Calculated properties

Calculations on a sheet of monoclinic ordered Hf₀.₅Ti₀.₅S₂ [C2/m, #12] (number of layers: 2) with HISS yield a calculated band gap of 1.6 eV.

Calculations on the (100) surface of tetragonal BaMgAg [P4/nmm, #129] (d_slab = 11.7 Å) with HSE12s yield a vacuum work function of 2.8 eV.

With HSE06, we obtain for a neutral Y-on-Cu antisite (Y_Cu) (12-fold site) in orthorhombic YCu₃Al₂ [Cmmm, #65] (36-atom host supercell, chemical potentials taken from the elemental phases) (remark: doubtful: it includes the strain energy of another functional's geometry) an E_form of 2.7 eV.

With PBEsol, we obtain for monoclinic Mg₈Sn₂Se₅STe₄ [Pm, #6] an atomic volume of 23 Å³/atom.

With PET-OMat-S (machine-learned potential), we obtain for triclinic Sc₅Ru [P1̄, #2] an atomic volume of 22 Å³/atom.

Calculations on monoclinic Ni₄ZnO₅ [C2/m, #12] with r2SCAN (remark: not the ground state) yield a lattice constant a of 9.850 Å, a cell parameter along the b axis of 2.972 Å and a unit cell dimension c of 7.275 Å.

With HSE06, we obtain for the (010) surface of monoclinic AgCdInSe₃ [Cm, #8] (d_slab = 8.5 Å) a calculated band gap of 2.0 eV.

With r2SCAN, we obtain for a neutral H interstitial in Ba3Se2Po [P-3m1] (24-atom cell) a total magnetization of the cell of 1 Bohr magnetons.

Calculations on tetragonal ordered In₀.₈Ga₀.₂As [I4̄, #82] with r2SCAN yield a lattice constant a of 9.511 Å, a unit cell dimension c of 6.021 Å, a volumetric mass density of 5.509 g/cm3, an average distance from each atom to its closest neighbor of 2.552 Å and a smallest interatomic separation of 2.470 Å.

Calculations on the (010) surface of orthorhombic AgCuNiSn [Ama2, #40] (d_slab = 4.5 Å) with HSEsol yield a vacuum work function of 4.6 eV.

Calculations on the neutral Mg self-interstitial (Mgᵢ) in monoclinic SrMg₈Zn₄ [C2/m, #12] (26-atom host supercell, chemical potentials taken from the elemental phases) with r²SCAN+SOC (remark: doubtful: it includes the strain energy of another functional's geometry) yield an E_form of 1.4 eV.

Calculations on the (110) surface of cubic Fr₂NaAsBr₆ [Fm3̄m, #225] (d_slab = 7.8 Å) with PBEsol yield an electron affinity χ of 3.2 eV.

Calculations on the (100) surface of tetragonal CaScTiPt₂ [I4̄m2, #119] (d_slab = 6.6 Å) with HSE06 (remark: doubtful: it includes the strain energy of another functional's geometry) yield a surface energy per unit area of 1.4 J/m^2.

With r2SCAN, we obtain for an Al substitutional on Sn (Al_Sn) (site 2 of 2) in trigonal Zr₂Sn₃S₁₀ [P3̄m1, #164] (substitution level 1/9) (remark: doubtful: it includes the strain energy of another functional's geometry) a substitutional energy of -0.3 eV.

Calculations on an Y substitutional on Sr (Y_Sr) in hexagonal Ba₃Sr₂Sb₃ [P6₃/mcm, #193] (substitution level 1/12) with r2SCAN yield a density of states within about 0.4 eV of the Fermi energy of 0.449 states/eV per atom.

Calculations on a neutral Te vacancy defect (Vac_Te) in orthorhombic Pd₅Te [Cmmm, #65] (Pd-rich environment, 36 atoms per supercell) with SevenNet-l3i5 (machine-learned potential) yield an E_form of 1.1 eV.

Calculations on the (101) surface of Cu8Si [I4/mmm] (13.1 Å film) with HSE06 yield a density of states within about 0.2 eV of the Fermi energy of 0.215 states/eV per atom.

Calculations on the (100) surface of tetragonal Cs₂UO₄ [I4/mmm, #139] (d_slab = 8.7 Å) with HSEsol yield a calculated direct band gap of 3.495 eV.

Calculations on a sheet of Hf2TiSe2Te4 with r2SCAN yield a vacuum work function of 5.1 eV.

Calculations on the (112̄0) surface of trigonal Al₂BP₂As [P3m1, #156] (d_slab = 3.7 Å) with PBEsol+D3(BJ) yield an electron affinity χ of 3.8 eV.

With HSE12s, we obtain for monoclinic Zr₄AsSe₂S₃ [C2/m, #12] (remark: doubtful: it includes the strain energy of another functional's geometry) a mixing enthalpy with respect to C2/m Zr₄AsSe₅ and C2/m Zr₄AsS₅ of -6.514 meV atom⁻¹.

With r²SCAN+rVV10, we obtain for Fe substituting for Rh in Li3RhH4 [Cmcm] (1 in 8) a calculated HOMO-LUMO gap of 0.065 eV.

Calculations on a neutral Si vacancy defect (Vac_Si) (site 4 of 4) in tetragonal NbW₃Si₈ [P4/mmm, #123] (48-atom host supercell) with r2SCAN yield a density of states within about 0.4 eV of the Fermi energy of 0.282 states/eV per atom.

With HISS, we obtain for a neutral Y vacancy defect (Vac_Y) (site 1 of 2) in monoclinic Y₃Sc₂AlN₆ [C2/m, #12] (36-atom host supercell) (remark: doubtful: the moment doesn't fit the electron count, so bands are partly filled on this k-mesh) a calculated widest band gap in the vicinity of the Fermi level of 0.910 eV, a calculated HOMO-LUMO gap of 0.000 eV, a total magnetization of the cell of 2 Bohr magnetons and a largest on-site spin moment of 0.481 Bohr magnetons.